Crystal; Symmetry; System; Method; Remark; Net magnetic moment [μB/atom]
Fe2BeSi; P4/mmm; -; r2SCAN meta-GGA; -; 0.33
CrLiS2; C2/m; -; AM05; -; 0.00
GaCe; Cmcm; -; vdW-DF-cx; -; 0.47
InCrTe4; P2/m; under uniaxial strain of -4.5% in the [010] direction; HSE06 hybrid DFT; doubtful: it relaxed to a cell whose proportions differ from the given one's by over 8%; 0.00
CoScF6; R-3; -; HSE06 hybrid DFT; -; 0.50
lead manganese tungstate (Pb2MnWO6); C2/m; uud spin arrangement; r2SCAN meta-GGA; -; 0.17
Ir7Cr; Fm-3m; +3% equibiaxial strain in (111); DFT (PBEsol); -; 0.20
CrIr2Ni9; P4/mmm; -; DFT (PBEsol); -; 0.19
layered lithium chromite; -; under uniaxial strain of +1.6% in the [0001] direction; PBEsol+U; not the ground state; 0.75
Cu3TiZr2; P4/mmm; -; DFT (PBEsol); -; 0.03
Hf2Mn3Fe; R-3m; -; optPBE-vdW; -; 0.64
CrNiSi; Pnma; spins up-down-up-down; DFT (PBEsol); -; 0.00
NdBr3; Cmcm; -; HSE06+D3(BJ); -; 0.75
CsCl-type CoSi; Pm-3m; +0.8% uniaxial strain along [001]; WC; -; 0.25
IrCo4Ag; P3m1; -; TPSS; -; 1.17
HfMn2Sb2; I4/mmm; -; WC; -; 1.25
Mn5B2Ga; I4/mcm; at the lattice parameters of Mn5B2Si; r2SCAN meta-GGA; -; 1.09
GaNi2BiO6; R3; -2.4% equibiaxial strain in (11-20); HSE06 hybrid DFT; -; 0.20
Mo3NbSe5Te3; P3m1; -; HSE06+D3(BJ); -; 0.08
cobalt(II) metaphosphate (CoP2O6); P-31m; at the lattice parameters of CoAs2O6; WC; -; 0.33
Mo3Se4; R-3m; -; HSE06 hybrid DFT; not the ground state; 1.14
β-Mn2V2O7; C2/m; -2.4% biaxial strain in the (001) plane, other dimensions held; WC+U; -; 0.91
SnCuU; P63/mmc; -; PBEsol+SOC; -; 0.74
Ni5Zn; Cmmm; -; rVV10; -; 0.34